{"compound": "hydroxylated wurtzite ZnO(0001), with 5.6 bridging OH per nm²", "system": "surface Zn atom (bonded to 3 O, and to O of the adsorbate; 1.2 Å below the adsorbate-free surface's top heavy atom; one of 2 alike) beside intact adsorbed HCOOH, coverage 0.92 per nm²", "method": "r²SCAN on r²SCAN+rVV10 geometries", "remark": "the slab has an unscreened polarization field; at best metastable, as a reacted form is lower; a bond of the surface opens", "ground-state partial charge on Zn from Bader analysis [e]": 1.31, "q_Bader(Zn) with the core hole (hole charge included) [e]": 1.90, "initial-state Zn 2p3/2 CLS range over like atoms (max − min) [eV]": 0.30}